Simulation summary

[r2SCAN] PdPt3Al4 (space group R3): nearest-neighbour bond length d(Pt–Al) = 2.58 Å, nearest-neighbour bond length d(Pd–Al) = 2.59 Å
[r2SCAN] LuAgSn (space group P-62m): nearest-neighbour bond length d(Ag–Sn) = 2.79 Å, nearest-neighbour bond length d(Lu–Sn) = 3.09 Å
[r2SCAN+rVV10] K2TiBr4Cl2 (space group C2/m): nearest-neighbour bond length d(Ti–Cl) = 2.32 Å, nearest-neighbour bond length d(Ti–Br) = 2.52 Å, nearest-neighbour bond length d(K–Cl) = 3.18 Å
[r2SCAN] Ni5PtZn2 (space group Cmmm): nearest-neighbour bond length d(Ni–Zn) = 2.48 Å, nearest-neighbour spacing d(Ni–Ni) = 2.51 Å, nearest-neighbour bond length d(Ni–Pt) = 2.57 Å